Simulation summary

GeSiCSn(11-20) surface [R3m, #160], film thickness 3.8 Å by DFT-PBE -> electron affinity 4.02 eV
Mg6Zn2BN [P4/mmm], neutral B-on-Zn antisite, 40-atom cell, from the pure elements by DFT-PBE (remark: doubtful) -> formation energy 1.83 eV
L1₁-ordered PtCu(11-20) surface, film thickness 9.6 Å by DFT (r2SCAN) -> calculated band gap 0.00 eV
Ta5VC6 [C2/m] by PET-MAD-S 1.6 (machine-learned potential) -> bulk modulus 252 GPa